DFT results

tetragonal EuAg2GaGe (I4mm) by DFT-LDA => calculated band gap 0.00 eV